DFT results

compound & case & theory & remark & result \\
\hline
reaction Ir(C2H4)2(acac)* → Ir(C2H4)(acac)* + C2H4* on Ir(111) precovered with 5.6 NH per nm² & 1.61 nm² cell, acac: acetylacetonate & rev-vdW-DF2 & this method missed its lab check on clean surfaces' barriers; the layer has a lower arrangement that the search missed; the layer rearranges into a higher form than its reference, and a lower one may exist; the search may have missed a lower arrangement of the layer; any barrier to entering the layer is left out & E$_{TS}$ − E(gas-phase reactant) -0.31 eV \\
*CH$_{3}$OH → *CH$_{3}$O + *H on Mo(321) predosed with chlorine to 7.2 atoms nm⁻² & cell cross-section 1.11 nm^2 & optB88-vdW//rev-vdW-DF2 & the same calculation in rev-vdW-DF2 missed its lab check on clean surfaces' barriers; any barrier to entering the layer is left out & E$_{TS}$ − E(gas-phase reactant) -0.70 eV \\
reaction Rh(Me-amd)(CO)2* → Rh(CO)2* + Me-amd* on Rh(111) precovered with 7.6 CO per nm² & 1.57 nm² cell, Me-amd: N,N'-dimethylacetamidinate & RPBE//rev-vdW-DF2 & any barrier to entering the layer is left out & E$_{TS}$ − E(gas-phase reactant) 1.49 eV \\
the reaction (CH3)2NNH2* → CH3N(CH2)NH2* + H* on Ru(0001) precovered with 11.8 F per nm² & 1.02 nm² cell & rev-vdW-DF2 & this method missed its lab check on clean surfaces' barriers; the barrier may be too high, as the path starts above the reactants' lowest state; any barrier to entering the layer is left out & E$_{TS}$ − E(gas-phase reactant) -1.37 eV \\
reaction SiHCl$_{3}$* → SiCl$_{3}$* + H* on Si-terminated NbSi$_{2}$(10-12) precovered with 3.9 CH$_{3}$O per nm² & cell cross-section 1.53 nm^2 & rev-vdW-DF2 & this method missed its lab check on clean surfaces' barriers; the saddle is mainly another motion than the bond's breaking & E$_{TS}$ − E(gas-phase reactant) -0.27 eV \\
the reaction AlH(CH3)2* → Al(CH3)2* + H* on Al/Ni-terminated NiAl(110) precovered with 2.4 dmap per nm² & 1.64 nm² cell, dmap: 1-dimethylamino-2-propoxide & RPBE//rev-vdW-DF2 & the layer has a lower arrangement that the search missed; any barrier to entering the layer is left out; only an estimate, as no saddle converged & E$_{TS}$ − E(gas-phase reactant) -0.43 eV \\
reaction AlCl3* → AlCl2* + Cl* on Al-terminated γ-TiAl(110) precovered with 6.6 I per nm² & cell cross-section 1.37 nm^2 & optB88-vdW//rev-vdW-DF2 & the same calculation in rev-vdW-DF2 missed its lab check on clean surfaces' barriers; the barrier may be far too high, as the path may not begin at the reactant's lowest pose; the surface itself rearranges; may include a further rebuilding of the surface; any barrier to entering the layer is left out & E$_{TS}$ − E(gas-phase reactant) 0.05 eV \\
the reaction Ni(iPr-amd)2* → Ni(iPr-amd)* + iPr-amd* on Ni/Si-terminated NiSi(111) precovered with 3.9 CH3 per nm² & 1.54 nm² cell, iPr-amd: N,N'-diisopropylacetamidinate & RPBE//rev-vdW-DF2 & the surface itself rearranges; the layer rearranges into a higher form than its reference, and a lower one may exist; a lower path may have been missed; any barrier to entering the layer is left out & E$_{TS}$ − E(gas-phase reactant) 3.22 eV \\
reaction SiH$_{4}$* → SiH$_{3}$* + H* on Si-terminated CoSi$_{2}$(111) precovered with 3.4 acac per nm² & 1.49 nm² cell, acac: acetylacetonate & RPBE//rev-vdW-DF2 & the layer has a lower arrangement that the search missed; the surface itself rearranges; counts from the reactant's rearranged layer; the top may be too high, as its layer is in a higher form than the reactant's & E$_{TS}$ − E(gas-phase reactant) 2.04 eV \\
cleavage of fluorine from surface-bound SiClF$_{3}$, with SiClF$_{2}$ and F both staying adsorbed, on Mo$_{5}$Si$_{3}$(110) terminated by silicon & - & RPBE//rev-vdW-DF2 & DFT didn't follow the whole path & E$_{TS}$ − E(gas-phase reactant) 1.20 eV \\
elementary reaction SiH$_{3}$Cl* → SiH$_{2}$Cl* + H* on the Si-terminated (111) surface of C54-phase TiSi$_{2}$ at a preadsorbed Br coverage of 8.8 nm⁻² & cell cross-section 1.36 nm^2 & r2SCAN+rVV10//rev-vdW-DF2 & the same calculation in rev-vdW-DF2 missed its lab check on clean surfaces' barriers; the layer has a lower arrangement that the search missed; the barrier may be too high, as the path starts above the reactants' lowest state; the surface itself rearranges; counts from the reactant's rearranged layer; the top may be too high, as its layer is in a higher form than the reactant's; the search may have missed a lower arrangement of the layer; may include a further rebuilding of the surface; the layer is metastable & E$_{TS}$ − E(gas-phase reactant) 1.84 eV \\
reaction Cu(hfac)(vtms)* → Cu(vtms)* + hfac* on Al-terminated θ-CuAl2(001) precovered with 1.6 hfac per nm² & 1.83 nm² cell, hfac: hexafluoroacetylacetonate, vtms: vinyltrimethylsilane, SiC5H12 & optB88-vdW//rev-vdW-DF2 & the same calculation in rev-vdW-DF2 missed its lab check on clean surfaces' barriers; the layer rearranges into a higher form than its reference, and a lower one may exist & E$_{TS}$ − E(gas-phase reactant) -1.99 eV \\
reaction CoCp(CO)2* → CoCp(CO)* + CO* on Co/Si-terminated CoSi(100) precovered with 5.1 I per nm² & cell cross-section 1.56 nm^2 & RPBE//rev-vdW-DF2 & - & E$_{TS}$ − E(gas-phase reactant) 2.54 eV; ΔΔE_TS (covered − clean, each vs. gas phase) 2.80 eV \\